Computed values

Crystal  Space group  Method  Density of states at the Fermi level [per eV per atom]
hexagonal ZrSn2  P6222  DFT (r2SCAN)  0.43